crystal & space group & case & method & remark & specific surface energy [J/m2] \\
\hline
Ti10O13 & C2/m & (40-3) surface & r2SCAN meta-GGA & - & 1.21 \\
Ta2Ni5 & Ibam & (130) surface, no spin & r2SCAN meta-GGA & perhaps lowered by a distortion & 2.36 \\
lanthanum niobium oxide (La$_{3}$NbO$_{7}$) & Cmcm & (101) face & r2SCAN meta-GGA & may be polar & 1.07 \\
silver cadmium aluminum telluride (AgCdAlTe$_{3}$) & I$\bar{4}$2d & (105) face & r²SCAN+rVV10 & perhaps lowered by a distortion & 0.44 \\
niobium gallium boride (Nb$_{4}$GaB) & Cmcm & (010) face & r2SCAN meta-GGA & - & 2.15 \\
Sc$_{2}$MgGa$_{2}$ intermetallic & P4/mbm & (100) face & r2SCAN meta-GGA & - & 1.44 \\
chromium tantalum selenide (CrTaSe$_{5}$) & P2$_{1}$/m & (100) face & r²SCAN+rVV10 & - & 0.23 \\
Li3Sr2Ge5 & Ibam & (130) surface & r2SCAN meta-GGA & - & 0.63 \\